{"compound": "Rh₂LiO₄", "space_group": "P2/m", "method": "r2SCANh", "remark": "the magnetic order is undecided", "net magnetic moment μ [μ_B/atom]": 0.0}
{"compound": "SnIn₃AuNa", "space_group": "Cmcm", "method": "r²SCAN", "net magnetic moment μ [μ_B/atom]": 0.0}